Calculated properties

With r2SCAN, we obtain for Ga8RhY2 [P4/mmm] a reflectivity (450 nm) of 65 %, a reflectivity (550 nm) of 63 %, a reflectivity (633 nm) of 63 % and a reflectivity (650 nm) of 64 %. Calculations on Ac2BaO5Pt [P4/mbm] with HSE06 yield a calculated E_gap of 3.6 eV. Calculations on K2CaZr(C2O4)4·8H2O [I-4] with r²SCAN+rVV10 yield a C16 of 2.8 GPa. Calculations on Mo4W5 [C2/m] with r2SCAN yield a ΔEf of 0.0 eV/atom. With r2SCAN, we obtain for B8Fe6Nb7 [P6/m] a bare plasma frequency ωpl of 1.46 eV, a √⟨v_F²⟩ of 1.76 ×10⁵ m/s, a resistivity–mean free path product (ρλ) of 45.3 ×10⁻¹⁶ Ω m², a smallest principal plasma frequency of 1.26 eV, a maximum Drude plasma frequency of 1.80 eV and a resistivity–mean free path product along the best axis of 33.4 ×10⁻¹⁶ Ω m². Calculations on LaYRh4Si4 [P4/mmm] with r2SCAN yield a 400–700 nm absorption cross section per volume of a sphere in water in the small-particle limit of 19 μm²/μm³ and a 700–1350 nm absorption cross section per volume of a sphere in water in the small-particle limit of 5.8 μm²/μm³. Calculations on Zr3Ti13 [Amm2] with r2SCAN yield an average Bader volume of Zr of 22.5 Å³ and an average Bader volume of Ti of 17.5 Å³. With r2SCAN, we obtain for CsPuO2(CO3) [P63/mmc] a ΔEf of -2.5 eV/atom. Calculations on EuCuP [P63/mmc] with r2SCAN yield a C11 of 181 GPa, a C12 of 41.6 GPa, a C13 of 43.5 GPa, a C33 of 115 GPa and a C44 of 51.3 GPa. Calculations on BeKLuS3 [Cmcm] with r2SCAN yield an electron effective mass of 0.59 mₑ. With r2SCAN, we obtain for Ti2CoRhSb2 [Pm] an average net Bader charge per Ti atom of 1.42 e, an average net Bader charge per Co atom of -0.91 e, an average net Bader charge per Rh atom of -1.33 e and an average net Bader charge per Sb atom of -0.30 e. Calculations on AsNZr3 [Cmcm] with r2SCAN (remark: metallic, and in good metals electrons carry most of the heat) yield a Pugh's ductility index (B/G) of 1.77, a longitudinal sound velocity of 6.42 km/s, a transverse elastic wave velocity vt of 3.65 km/s, a Debye sound velocity vD of 4.05 km/s, a T_Debye of 472 K and a theoretical minimum κL of 1.2 W/mK.